First-principles data

HSE06-D3(BJ) run on α-cristobalite SiO2(101) with 4.9 single silanols per nm², band of the Hf-Cl stretch of Cl bonded to Hf (2 modes per cell) at the reacting site after the step O-HfCl3* + H2Se → O-HfCl2(SeH)* + HCl (earlier: HfCl4 binds at O-H and loses Cl as HCl), 1.6 nm² cell (remark: the product may have lower forms) finished: mean length of the bonds involved in the stretch = 2.337 Å